Within DFT-r2SCAN, IrGdSr$_2$O$_6$ in #12 is found to have an Ir–O nearest-neighbor distance of 1.95 angstrom, a Gd–O nearest-neighbor distance of 2.24 angstrom and a Sr–O nearest-neighbor distance of 2.55 angstrom.